Computed values

HSE06 on r²SCAN geometries gives an In atom (bonded to 6 O; 3.60 Å from the defect) at an O vacancy (charge +2; the missing O was bonded to 4 In; nearest metals In at 2.3 Å, In at 2.5 Å, In at 2.5 Å, In at 3.1 Å and In at 3.6 Å) in In-Ga-Zn oxide (amorphous, 10:1:1 metal atomic ratio) (remark: such values missed their lab check, which had only other elements; a learned potential made the glass) a quadrupole coupling C_Q of ¹¹⁵In of -201 MHz. r2SCAN meta-GGA gives an In atom (bonded to 6 O; 3.07 Å from the defect) at an O vacancy holding two H (charge +2; as one H on metal and a hydroxyl; the missing O was bonded to 3 Ga; nearest metals Ga at 1.8 Å, Ga at 2.3 Å, Ga at 2.7 Å, Ga at 3.0 Å and Ga at 3.0 Å) in a-In-Ga-O (cation ratio In:Ga = 1:2) (remark: such values missed their lab check, which had only other elements; a learned potential made the glass) a quadrupole coupling C_Q of ¹¹⁵In of 318 MHz and a field-gradient asymmetry η of 0.40. LAK on r²SCAN geometries predicts that an In atom (bonded to 5 O; 3.96 Å from the defect) at interstitial H (charge -1; as H on metal; nearest metals Zn at 1.7 Å, In at 1.8 Å, Zn at 2.7 Å, Zn at 2.8 Å and Zn at 3.0 Å) in amorphous In-Ga-Zn oxide (In:Ga:Zn = 2:1:3) (remark: such values missed their lab check, which had only other elements; a learned potential made the glass; usually not the lowest form at this charge; includes a lasting rearrangement of the glass) has a quadrupole coupling C_Q of ¹¹⁵In of 54 MHz. LAK on r²SCAN geometries gives an In atom (bonded to 6 O at 2.08 to 2.40 Å) in a-In-Zn-O (cation ratio In:Zn = 5:1) (quenched sample no. 3, free of defects) (remark: such values missed their lab check, which had only other elements; a learned potential made the glass) a quadrupole coupling C_Q of ¹¹⁵In of -267 MHz. r2SCAN meta-GGA gives an In atom (bonded to 4 O; 3.95 Å from the defect) at interstitial H (charge -1; as H on metal; nearest metals Zn at 1.6 Å, Zn at 1.9 Å, In at 2.2 Å, Zn at 3.0 Å and Zn at 3.1 Å) in a-In-Zn-O (cation ratio In:Zn = 1:3) (remark: such values missed their lab check, which had only other elements; a learned potential made the glass; usually not the lowest form at this charge; the sign means little, as η is near 1) a quadrupole coupling C_Q of ¹¹⁵In of 188 MHz and a field-gradient asymmetry η of 0.97. LAK on r²SCAN geometries predicts that an In atom (neighbours O at 2.12, 2.15, 2.20 and 2.23 Å; H at 1.85 Å; nearest metal In at 3.30 Å; 1.85 Å from the defect) at an O vacancy holding one H (charge +1; as H on metal; the missing O was bonded to 2 In and 2 Ga; nearest metals Ga at 2.1 Å, In at 2.2 Å, Ga at 2.4 Å, In at 2.9 Å and In at 3.4 Å) in a-In-Ga-O (cation ratio In:Ga = 1:1) (remark: such values missed their lab check, which had only other elements; a learned potential made the glass; the structure isn't a minimum in HSE06) has a quadrupole coupling C_Q of ¹¹⁵In of 209 MHz and a field-gradient asymmetry η of 0.50. LAK on r²SCAN geometries predicts that an In atom (bonded to 6 O; 3.97 Å from the defect) at an O vacancy holding two H (charge +2; as one H on metal and a hydroxyl; the missing O was bonded to 2 In and 2 Zn; nearest metals In at 1.9 Å, Zn at 2.1 Å, Zn at 2.2 Å, In at 2.6 Å and Zn at 3.7 Å) in In-Ga-Zn oxide (amorphous, 5:1:3 metal atomic ratio) (remark: such values missed their lab check, which had only other elements; a learned potential made the glass) has a quadrupole coupling C_Q of ¹¹⁵In of 176 MHz. HSE06 on r²SCAN geometries predicts that an In atom (bonded to 5 O and 1 H; to 5 O without the defect; 1.81 Å from the defect) at an O vacancy holding two H (charge 0; as two H on metals; the missing O was bonded to 3 In and 1 Ga; nearest metals Ga at 2.1 Å, In at 2.2 Å, In at 2.2 Å, In at 2.3 Å and In at 3.6 Å) in a-In-Ga-O (cation ratio In:Ga = 3:1) (remark: such values missed their lab check, which had only other elements; a learned potential made the glass) has a quadrupole coupling C_Q of ¹¹⁵In of 290 MHz. r²SCAN with semicore states predicts that an In atom (bonded to 5 O at 2.04 to 2.25 Å) in In-Ga-Zn oxide (amorphous, 5:1:6 metal atomic ratio) (quenched sample no. 5, free of defects) (remark: such values missed their lab check, which had only other elements; a learned potential made the glass) has a quadrupole coupling C_Q of ¹¹⁵In of -136 MHz. r2SCAN meta-GGA predicts that an In atom (bonded to 6 O and 1 H; to 6 O without the defect; 2.37 Å from the defect) at interstitial H (charge -1; as H on metal; nearest metals In at 1.8 Å, In at 2.1 Å, In at 2.4 Å, Zn at 3.0 Å and Zn at 3.1 Å) in a-In-Zn-O (cation ratio In:Zn = 2:1) (remark: such values missed their lab check, which had only other elements; a learned potential made the glass; usually not the lowest form at this charge; the sign means little, as η is near 1) has a quadrupole coupling C_Q of ¹¹⁵In of -148 MHz and a field-gradient asymmetry η of 0.91. r2SCAN meta-GGA gives an In atom (bonded to 5 O; to 6 O without the defect; 2.63 Å from the defect) at an O vacancy (charge +2; the missing O was bonded to 1 In, 1 Ga and 2 Zn; nearest metals Ga at 2.5 Å, In at 2.6 Å, Zn at 2.6 Å, Zn at 3.4 Å and Ga at 3.5 Å) in In-Ga-Zn oxide (amorphous, 1:2:1 metal atomic ratio) (remark: such values missed their lab check, which had only other elements; a learned potential made the glass) a quadrupole coupling C_Q of ¹¹⁵In of 173 MHz and a field-gradient asymmetry η of 0.74. HSE06 on r²SCAN geometries predicts that an In atom (bonded to 6 O; to 5 O without the defect; 2.66 Å from the defect) at interstitial H (charge +1; as a hydroxyl; nearest metals Ga at 2.6 Å, In at 2.7 Å, In at 2.7 Å, Zn at 3.2 Å and Ga at 3.2 Å) in In-Ga-Zn oxide (amorphous, 2:3:1 metal atomic ratio) (remark: such values missed their lab check, which had only other elements; a learned potential made the glass; includes a lasting rearrangement of the glass) has a quadrupole coupling C_Q of ¹¹⁵In of -293 MHz.